Task: estimate the r2SCAN+D3(BJ) result for HfTiS$_2$Se$_2$ in Pm.
Answer: formation energy from the elements -1.57 eV per atom

Q: What does MACE-MPA-0 (machine-learned potential) give for Ga4AlBN4Bi2 in Cm (remark: doubtful: it relaxed to a cell whose proportions differ from the given one's by over 8%)?
A: The formation energy from the elements is -0.04 eV per atom.